Simulation summary

crystal, symmetry, theory, formation energy [eV/atom]
YPaOs, Pnma, r2SCAN meta-GGA, -0.34